HSE06 predicts that monoclinic B3AlN3Sb (Pm) has a density of electronic states g(E) within roughly 0.2 eV on either side of the Fermi level of 0.106 states/eV per atom.
r2SCAN+SOC predicts that In2GeSTe2 (P3m1) has a density of electronic states g(E) within roughly 0.2 eV on either side of the Fermi level of 0.266 states/eV per atom.
mBEEF gives tetragonal ZnRhSi2 (P4/nmm) (+4.5% [010] uniaxial strain, lateral dimensions fixed) a density of electronic states g(E) within roughly 0.2 eV on either side of the Fermi level of 0.300 states/eV per atom.
HSE06 predicts that tetragonal MoPd7 (I4/mmm) (-2.25% biaxial strain parallel to (100), zero out-of-plane strain) has a density of electronic states g(E) within roughly 0.2 eV on either side of the Fermi level of 0.617 states/eV per atom, a ΔE vs. the undeformed cell of 21.34 meV/atom and a half-trace of the in-plane stress tensor (compression negative) of -10.89 GPa.
HSE06 gives ZnCdSb8 (P-1) (remark: doubtful) a density of electronic states g(E) within roughly 0.2 eV on either side of the Fermi level of 0.194 states/eV per atom.
r2SCAN predicts that rhombohedral NiAl (R-3m) has a density of electronic states g(E) within roughly 0.2 eV on either side of the Fermi level of 0.382 states/eV per atom, an average Fermi velocity of 6.591 10⁵ m/s and an energy per atom referenced to the CsCl-type structure of 276.2 meV/atom.
PBEsol predicts that Hf2Ti3CN4 (I4mm) has a density of electronic states g(E) within roughly 0.2 eV on either side of the Fermi level of 0.360 states/eV per atom.
r2SCAN predicts that tetragonal Sc3TaCo4 (P4/mmm) (+2% biaxial strain parallel to (001), zero out-of-plane strain) has a density of electronic states g(E) within roughly 0.2 eV on either side of the Fermi level of 0.915 states/eV per atom, a ΔE vs. the undeformed cell of 11.87 meV/atom and a half-trace of the in-plane stress tensor (compression negative) of 6.343 GPa.
HSE06 predicts that Ir4MgZnHf2 (I4/mmm) (on the lattice of Ir4MgZnAl2) has a density of electronic states g(E) within roughly 0.2 eV on either side of the Fermi level of 0.101 states/eV per atom.
r2SCAN gives WIrCoCu (F-43m) (at 6 GPa) a density of electronic states g(E) within roughly 0.2 eV on either side of the Fermi level of 0.530 states/eV per atom, an average Fermi velocity of 3.196 10⁵ m/s, an electron spin polarization in an energy window around E_F of 65.75 % and a largest on-site spin moment of 1.362 μ_B.
r2SCAN+rVV10 predicts that tetragonal NiPtPd4Au2 (I4/mmm) has a density of electronic states g(E) within roughly 0.2 eV on either side of the Fermi level of 0.930 states/eV per atom, an electron spin polarization in an energy window around E_F of -40.32 % and a largest on-site spin moment of 1.116 μ_B.
r2SCAN gives γ-Nb4N3 (I4/mmm) (+4.5% shear strain between [001] and [100]) a density of electronic states g(E) within roughly 0.2 eV on either side of the Fermi level of 0.358 states/eV per atom, a ΔE vs. the undeformed cell of 8.082 meV/atom and a shear stress σ_s of 4.788 GPa.
r2SCAN gives rhombohedral NiAgCu5 (R3m) (under biaxial strain of +1% in the (0001) plane) a density of electronic states g(E) within roughly 0.2 eV on either side of the Fermi level of 0.425 states/eV per atom, a ΔE vs. the undeformed cell of 2.184 meV/atom and a half-trace of the in-plane stress tensor (compression negative) of 2.718 GPa.
HSE06+D3(BJ) predicts that CdI2-type HfTe2 ([11-20] axis strained uniaxially by -0.8%) has a density of electronic states g(E) within roughly 0.2 eV on either side of the Fermi level of 0.101 states/eV per atom.
BEEF-vdW gives Ti2ZnN (P63/mmc) (+1% biaxial strain in the (0001) plane) a density of electronic states g(E) within roughly 0.2 eV on either side of the Fermi level of 0.523 states/eV per atom, a ΔE vs. the undeformed cell of 2.249 meV/atom and a half-trace of the in-plane stress tensor (compression negative) of 3.028 GPa.
r2SCAN predicts that Heusler ZrRu2Sn has a density of electronic states g(E) within roughly 0.2 eV on either side of the Fermi level of 0.086 states/eV per atom.